Calculated properties

According to r2SCAN+U+rVV10, CoSeO4·5H2O in P-1 has an electron mass (at 26° from the normal to the ac plane) of 0.71 m_e, an electron mass (at 20° from a) of 0.77 m_e and an electron mass (at 22° from c) of 0.84 m_e. At the r2SCAN level, NiRu<sub>2</sub>IrAl<sub>4</sub> in R-3m, rhombohedral shows a permittivity at 633 nm (ε1) of 2.7 and a permittivity at 633 nm (ε2) of 15.